Formula  Symmetry  System  Theory  Remark  Result
Pd3V2S8  -  P substituting for S (3-fold site) in a sheet, 3.12% P  HSE06  doubtful  electron affinity 5.37 eV
InCa4Sb(101) surface  No. 123  17.2 Å film  HSE06  doubtful: this k-mesh is coarse for a metal  electron affinity 2.32 eV
PtSnS4  No. 12  -  LDA  -  median energy of the optical transitions 3.411 eV
FeB-type zirconium monogermanide  -  Hf at the Zr position, 1 in 16  r²SCAN  -  substitution energy 0.39 eV